Calculations on a free-standing 2D crystal of ordered SnSe$_{0.25}$S$_{1.75}$ with WC (remark: doubtful: it includes the strain energy of another functional's geometry) yield an energy of mixing from SnS2 and SnSe2 as such sheets of 2.581 meV/atom.

Calculations on a free-standing 2D crystal of ordered SnSe$_{1.5}$S$_{0.5}$ with LDA (remark: doubtful: the cell and its end members may not have kept one structure) yield an energy of mixing from SnS2 and SnSe2 as such sheets of 4.351 meV/atom.